First-principles data

HSE06-D3(BJ)//r2SCAN+rVV10 run on amorphous SiO2 with 4.1 OH per nm², carrying the product of O-H* + Mo(PhEt)2 → O-Mo(PhEt)(PhEt·H)*, H2 adsorbed, lateral cell area: 1.45 nm² (remark: not checked against measurements; one patch of a glass that a learned potential made; the precursor's own reaction is doubtful; the slab has a lower form) finished: non-dissociative adsorption energy (negative if bound) = -0.10 eV
rev-vdW-DF2//r2SCAN+rVV10 run on bare Mo(110), H2O adsorbed on a full inhibitor layer of acetic acid (bound by AcOH → C2H3O* + O* + ½ H2; 3.9 per nm²), 1.54 nm² cell (remark: r2SCAN+rVV10 missed its lab check on layers' densities and losses) finished: non-dissociative adsorption energy (negative if bound) = -0.44 eV
r2SCAN+rVV10 run on bare tungsten(110), tetrakis(dimethylamido)zirconium adsorbed on a full inhibitor layer of acetic acid (bound by AcOH → C2H3O2* + ½ H2; 7.4 per nm²), less one molecule per cell,, lateral cell area: 1.48 nm² (remark: not checked against measurements) finished: non-dissociative adsorption energy (negative if bound) = -0.56 eV
r2SCAN+rVV10 run on amorphous Si3N4 with 4.3 NH2 and 4.3 NH per nm², MoO2Cl2 adsorbed on a full inhibitor layer of pivalic acid (bound by tBuCOOH + NH2* → C5H9O2* + NH3; 3.4 per nm²), 1.16 nm² cell (remark: not checked against measurements; one patch of a glass that a learned potential made; the slab has a lower form) finished: non-dissociative adsorption energy (negative if bound) = -0.34 eV
optB88-vdW//r2SCAN+rVV10 run on bare copper(111), 3-hexyne adsorbed, lateral cell area: 0.88 nm² (remark: not checked against measurements) finished: non-dissociative adsorption energy (negative if bound) = -1.36 eV
optB88-vdW//r2SCAN+rVV10 run on bare ruthenium(0001), tricarbonyl(trimethylenemethane)ruthenium adsorbed on a full inhibitor layer of benzenethiol (bound by PhSH → C6H5* + S* + ½ H2; 1.9 per nm²), less one molecule per cell,, lateral cell area: 1.57 nm² (remark: not checked against measurements) finished: non-dissociative adsorption energy (negative if bound) = -3.11 eV
rev-vdW-DF2//r2SCAN+rVV10 run on a-Al₂O₃ (7.2 OH/nm²), tricarbonyl(trimethylenemethane)ruthenium adsorbed on a full inhibitor layer of bis(dimethylamino)dimethylsilane (bound by SiMe2(NMe2)2 + H* → SiC4H12N* + C2H7N; 1.8 per nm²), less one molecule per cell,, lateral cell area: 1.11 nm² (remark: not checked against measurements; one patch of a glass that a learned potential made; the slab has a lower form) finished: non-dissociative adsorption energy (negative if bound) = -0.68 eV
HSE06-D3(BJ)//r2SCAN+rVV10 run on amorphous HfO2 with 6.7 OH per nm², H2 adsorbed on a full inhibitor layer of butanethiol (bound by BuSH + OH* → C4H9S* + H2O; 3.3 per nm²), 1.19 nm² cell (remark: r2SCAN+rVV10 missed its lab check on layers' densities and losses; one patch of a glass that a learned potential made) finished: non-dissociative adsorption energy (negative if bound) = -0.02 eV
rev-vdW-DF2//r2SCAN+rVV10 run on bare TiN(100) slab, (1-ethyl-1,4-cyclohexadiene)(ethylbenzene)ruthenium adsorbed, lateral cell area: 1.16 nm² (remark: not checked against measurements; a lower, reacted state exists; crowded by its periodic images) finished: non-dissociative adsorption energy (negative if bound) = -1.01 eV